Simulation summary

compound, space group, case, functional, remark, result
zinc-blende gallium monophosphide, -, "migration of the As interstitial, 1- charge state", HSE, -, migration barrier (in all three dimensions) 1.08 eV
θ-aluminum(III) oxide, -, "migration of the Li interstitial, 1+ charge state", RPA+ on r²SCAN's orbitals, this method missed its lab check, migration barrier (along [0 1 0]) 0.39 eV
3C-carborundum, F-43m, "vacancy-assisted diffusion of substitutional Bi on Si sites, neutral charge state, unpaired electrons: 1", r²SCAN, "The lowest form's or the saddle's largest moves, in the smaller cell and then in HSE06, add up to over 0.8 Å, so HSE06's value is less sure", migration barrier (in all three dimensions) 5.24 eV; top of the highest hop in which the guest moves 4.19 eV
diamond-cubic carbon, -, "vacancy-assisted diffusion of substitutional As on C sites, 1- charge state", r²SCAN, "r2SCAN's barrier changed by -0.77 eV from the smaller supercell to the larger, so it may not be converged in the cell's size; this method missed its lab check", migration barrier (in all three dimensions) 8.46 eV
β-gallium sesquioxide, -, "migration of the Ca interstitial, 2+ charge state", RPA+ on HSE06's orbitals, this method missed its lab check, migration barrier (along [0 1 0]) 0.65 eV
ZnS, F-43m, "Ar migration by the interstitial mechanism, zinc-blende, charge 0", HSE, "The lowest form's or the saddle's largest moves, in the smaller cell and then in HSE06, add up to over 0.8 Å, so HSE06's value is less sure", migration barrier (in all three dimensions) 0.07 eV
anatase titanium(IV) oxide, I41/amd, "migration of the Na interstitial, 1+ charge state", r²SCAN, -, migration barrier (in all three dimensions) 0.51 eV
polar orthorhombic hafnium(IV) oxide, Pca21, "migration of the B interstitial, 1- charge state", HSE, -, migration barrier (along [1 0 0]) 1.36 eV
diamond-cubic germanium, -, "migration of the O interstitial, neutral charge state", RPA+ on r²SCAN's orbitals, "At the highest saddle the closed shell isn't the lowest electronic state; r2SCAN's gap at that k-point is only 0.30 eV in one structure, and the RPA is unsure at small gaps", migration barrier (in all three dimensions) 2.11 eV
diamond-cubic elemental silicon, Fd-3m, "vacancy-assisted diffusion of substitutional O on Si sites, neutral charge state, unpaired electrons: 2", r²SCAN, "If the spin changes on the way, to 0 unpaired electrons, the barrier in r2SCAN could be as low as 1.97 eV; If the spin changes on the way, to 0 unpaired electrons, the barrier in HSE06 could be as low as 2.16 eV; In r2SCAN, in the smaller cell, this record's own spin lies at only 1.89 eV at the highest saddle of the path with 0 unpaired electrons", migration barrier (in all three dimensions) 2.25 eV; top of the highest hop in which the guest moves 1.81 eV
rutile germanium(IV) oxide, -, "migration of the Li interstitial, 1+ charge state", HSE, this method missed its lab check, migration barrier (along [0 0 1]) 0.01 eV
tetragonal strontium titanium trioxide, -, "migration of the Co interstitial, 3+ charge state, unpaired electrons: 2", RPA+ on r²SCAN's orbitals, "If the spin changes on the way, to 4 unpaired electrons, the barrier in HSE06 could be as low as 1.76 eV; this method missed its lab check", migration barrier (in all three dimensions) 1.90 eV
zinc-blende indium monophosphide, -, "vacancy-assisted diffusion of substitutional Ga on In sites, 3- charge state", HSE, this method missed its lab check, migration barrier (in all three dimensions) 2.33 eV